Calculated properties

Task: estimate the DD-r²SCAN result for Ru on the Hf site in monoclinic hafnium(IV) oxide [P21/c] (net spin 1 μB at charge -1 and 0 μB at charge -2) (remark: the host also self-traps holes; such values missed their lab check).
Answer: classical (Franck-Condon) emission energy for radiative hole capture at charge -2 3.64 eV and vertical valence-band-to-defect transition energy, initial charge -1 5.54 eV